DFT results

(0 0 1) PtTi<sub>11</sub>O<sub>24</sub> surface in Cm, on: cation; DFT (r2SCAN); adsorption energy for NH<sub>3</sub> bound to a cationic metal or metalloid centre: -2.20 eV
(0 0 1) V<sub>3</sub>O<sub>7</sub> surface in P2<sub>1</sub>/c, on: cation; r2SCAN+U; adsorption energy for NH<sub>3</sub> bound to a cationic metal or metalloid centre: -1.37 eV
(1 1 1) TiO<sub>2</sub>-II surface, on: cation; r2SCAN+U; adsorption energy for NH<sub>3</sub> bound to a cationic metal or metalloid centre: -1.42 eV
Ce3PtZrO9 in Fmmm, (133) surface; DFT (r2SCAN); adsorption energy for NH<sub>3</sub> bound to a cationic metal or metalloid centre: -2.33 eV
Ta2O5 in I41/amd, (001) surface, on: cation; DFT (r2SCAN); adsorption energy for NH<sub>3</sub> bound to a cationic metal or metalloid centre: -1.17 eV
(1 3 3) Ce<sub>4</sub>PdO<sub>9</sub> surface in Fmmm; DFT (r2SCAN); adsorption energy for NH<sub>3</sub> bound to a cationic metal or metalloid centre: -1.93 eV
(1 0 -1) Sr<sub>6</sub>PtTi<sub>5</sub>O<sub>18</sub> surface in C2/m, on: cation; DFT (r2SCAN) (remark: with the NH3 split); adsorption energy for NH<sub>3</sub> bound to a cationic metal or metalloid centre: -0.91 eV
(1 2 3) Ce<sub>7</sub>Y<sub>2</sub>Pt<sub>2</sub>Pa<sub>2</sub>O<sub>24</sub> surface in Immm, on: cation; r2SCAN+U; adsorption energy for NH<sub>3</sub> bound to a cationic metal or metalloid centre: -2.37 eV